Simulation summary

crystal	symmetry	case	theory	remark	result
Ti13Si3	Pmm2, no. 25	-	HSE03	-	N(E) within ~0.4 eV of E_F 0.751 states/eV per atom
Al12Mn	Im-3, no. 204	-	DFT (r2SCAN)	-	N(E) within ~0.4 eV of E_F 0.283 states/eV per atom
Ti3Fe8Al	R3m	-	MS0	doubtful	N(E) within ~0.4 eV of E_F 0.668 states/eV per atom; spin polarisation in the vicinity of the Fermi level 2.47 %; maximum local spin moment 1.894 Bohr magnetons
Pt5Ba2Si	I4mm, no. 107	point defect Sn_Si, 1 in 4	hybrid DFT (HSE06)	-	N(E) within ~0.4 eV of E_F 0.289 states/eV per atom
Ag3Cu2	P4/mmm	Zn substituting for Ag (next to 12 Ag), 1 in 24	DFT (r2SCAN)	-	N(E) within ~0.4 eV of E_F 0.270 states/eV per atom
IrInO4	P21/c	-	hybrid DFT (HSE06)	-	N(E) within ~0.4 eV of E_F 0.124 states/eV per atom
L12 Pd3Fe	-	point defect Cd_Fe, 1 in 8	HISS	-	N(E) within ~0.4 eV of E_F 0.329 states/eV per atom; spin polarisation in the vicinity of the Fermi level -28.05 %; net magnetic moment of the simulation cell (spin only) 33.53 Bohr magnetons; maximum local spin moment 3.912 Bohr magnetons
AlAg7Au3	P3, no. 143	point defect V_Au^{0}, 33-atom cell	r2SCAN+D3(BJ)-ATM	-	N(E) within ~0.4 eV of E_F 0.275 states/eV per atom